Computed values

Calculations on monoclinic Mn₂PtSe₆ (space group #12) with HSE06 hybrid DFT yield a computed layer band gap of 0.64 eV.
With HSE06 hybrid DFT, we obtain for hexagonal BN (space group #187) a computed layer band gap of 5.65 eV.
Calculations on monoclinic InCl₃ (space group #12) with r2SCAN+rVV10 yield a computed layer band gap of 4.63 eV and a computed layer least direct gap of 4.65 eV.
Calculations on BiInS2 (space group P3m1) with r2SCAN+rVV10 yield a computed layer band gap of 0.00 eV.
Calculations on trigonal Mo(PO₄)₂ (space group #164) with HSE06 hybrid DFT yield a computed layer band gap of 2.04 eV.
With HSE06 hybrid DFT, we obtain for tetragonal YOAt (space group #129) a computed layer band gap of 3.76 eV.
With HSE06 hybrid DFT, we obtain for orthorhombic MnSnCl₄ (space group #31) a computed layer band gap of 4.77 eV.
With HSE06 hybrid DFT, we obtain for monoclinic C₄H₅GdN₂O₇S (space group #14) a computed layer band gap of 4.78 eV.
With r2SCAN+rVV10, we obtain for MgGeO3 (space group P21/m) a computed layer band gap of 4.62 eV and a computed layer least direct gap of 4.71 eV.
Calculations on orthorhombic VF₄ (space group #53) with HSE06 hybrid DFT yield a computed layer band gap of 4.04 eV.
Calculations on monoclinic In₂UI₄Cl₂ (space group #12) with HSE06 hybrid DFT yield a computed layer band gap of 2.72 eV.
With HSE06 hybrid DFT, we obtain for trigonal Y₂CI₂ (space group #164) a computed layer band gap of 1.22 eV.
With HSE06 hybrid DFT, we obtain for orthorhombic BiInSn₂Se₅ (space group #36) a computed layer band gap of 1.80 eV.
With HSE06 hybrid DFT, we obtain for rhombohedral InSnTe (space group #166) a computed layer band gap of 0.86 eV.
With HSE06 hybrid DFT, we obtain for BiGaSe3 (space group Ama2) a computed layer band gap of 2.20 eV.
With HSE06 hybrid DFT, we obtain for In2Te5 (space group C2/m) a computed layer band gap of 1.79 eV.
With HSE06 hybrid DFT, we obtain for orthorhombic InAsSe₃ (space group #36) a computed layer band gap of 1.48 eV.
With HSE06 hybrid DFT, we obtain for monoclinic Ge₂SiAs₃ (space group #12) a computed layer band gap of 2.23 eV.
Calculations on orthorhombic Ba(NH₃)₂(BH₄)₂ (space group #30) with r2SCAN+rVV10 yield a computed layer band gap of 6.06 eV and a computed layer least direct gap of 6.07 eV.
Calculations on NpO2(SeO3) (space group P21/m) with HSE06 hybrid DFT yield a computed layer band gap of 3.54 eV.
With HSE06 hybrid DFT, we obtain for monoclinic ZrSe₂I₂ (space group #12) a computed layer band gap of 2.19 eV.
With HSE06 hybrid DFT, we obtain for monoclinic AsP₃ (space group #6) a computed layer band gap of 2.54 eV.
Calculations on monoclinic Ag₂As₂Se₅ (space group #12) with r2SCAN+rVV10 yield a computed layer band gap of 0.00 eV.
With r2SCAN+rVV10, we obtain for trigonal NiTeSe (space group #156) a computed layer band gap of 0.00 eV.
Calculations on triclinic ordered SnSe₀.₅S₁.₅ (space group #2) with r2SCAN+rVV10 yield a computed layer band gap of 1.58 eV, a computed layer least direct gap of 1.65 eV and a computed layer band gap with spin-orbit coupling of 1.58 eV.
With HSE06 hybrid DFT, we obtain for orthorhombic Zn₂(TeO₃)Cl₂ (space group #56) a computed layer band gap of 5.13 eV.
Calculations on trigonal Bi₂Sn₂S₅ (space group #164) with HSE06 hybrid DFT yield a computed layer band gap of 0.77 eV.
With HSE06 hybrid DFT, we obtain for monoclinic AlTe (space group #12) a computed layer band gap of 2.51 eV.
With HSE06 hybrid DFT, we obtain for monoclinic CaSnI₄ (space group #12) a computed layer band gap of 3.12 eV.
With HSE06 hybrid DFT, we obtain for orthorhombic Ca(NH₃)₂(BH₄)₂ (space group #60) a computed layer band gap of 6.45 eV.
Calculations on rhombohedral Y₂GeAt₂ (space group #166) with HSE06 hybrid DFT yield a computed layer band gap of 0.61 eV.
Calculations on V3OI7 (space group P3m1) with r2SCAN+U+rVV10 yield a computed layer band gap of 0.34 eV, a computed layer least direct gap within one spin of 0.46 eV and a computed layer band gap with spin-orbit coupling of 0.00 eV.